Calculated properties

Task: estimate the DFT (r2SCAN) result for Nd2Fe12P7 (P-6).
Answer: electrons per atom (filled shells, Nd 5d) 2.7, band centre from the Fermi level (filled shells, Nd 5d) -3.40 eV, electrons per atom (filled shells, Fe 3d) 6.8, band centre from the Fermi level (filled shells, Fe 3d) -2.81 eV, electrons per atom (filled shells, P 3p) 3.9 and band centre from the Fermi level (filled shells, P 3p) -5.14 eV